| Compound | Symmetry | Theory | Result |
|---|---|---|---|
| SrSi2O5 | Cmce | r2SCAN meta-GGA | compliances at 0 K (S11) 2.70 1/TPa; compliances at 0 K (S22) 3.13 1/TPa; compliances at 0 K (S33) 5.60 1/TPa; compliances at 0 K (S12) -0.74 1/TPa; compliances at 0 K (S13) -0.38 1/TPa; compliances at 0 K (S23) -0.47 1/TPa |
| BaSi4O9 | P321 | r2SCAN meta-GGA | compliances at 0 K (S11 + S12) 4.15 1/TPa; compliances at 0 K (S13) -1.28 1/TPa; compliances at 0 K (S33) 5.23 1/TPa |
| Cu2MgGeSe4 | I-42m | r2SCAN meta-GGA | compliances at 0 K (S11 + S12) 13.8 1/TPa; compliances at 0 K (S13) -8.91 1/TPa; compliances at 0 K (S33) 24.2 1/TPa |
| chalcopyrite silver aluminium telluride | - | r2SCAN+rVV10 | compliances at 0 K (S11 + S12) 21.8 1/TPa; compliances at 0 K (S13) -15.3 1/TPa; compliances at 0 K (S33) 38.0 1/TPa |
| Hf2N2Zr | R-3m, No. 166 | r2SCAN meta-GGA | compliances at 0 K (S11 + S12) 2.30 1/TPa; compliances at 0 K (S13) -0.71 1/TPa; compliances at 0 K (S33) 2.95 1/TPa |
| BaPd | Cmcm, No. 63 | r2SCAN meta-GGA | compliances at 0 K (S11) 25.4 1/TPa; compliances at 0 K (S22) 40.9 1/TPa; compliances at 0 K (S33) 33.2 1/TPa; compliances at 0 K (S12) -9.53 1/TPa; compliances at 0 K (S13) -6.83 1/TPa; compliances at 0 K (S23) -18.0 1/TPa |
| Ti5Si4 | Pnma | r2SCAN meta-GGA | compliances at 0 K (S11) 3.70 1/TPa; compliances at 0 K (S22) 4.09 1/TPa; compliances at 0 K (S33) 4.13 1/TPa; compliances at 0 K (S12) -0.72 1/TPa; compliances at 0 K (S13) -0.77 1/TPa; compliances at 0 K (S23) -1.06 1/TPa |
| dizirconium silicide (Zr2Si) | I4/mcm, No. 140 | r2SCAN meta-GGA | compliances at 0 K (S11 + S12) 3.87 1/TPa; compliances at 0 K (S13) -1.24 1/TPa; compliances at 0 K (S33) 4.94 1/TPa |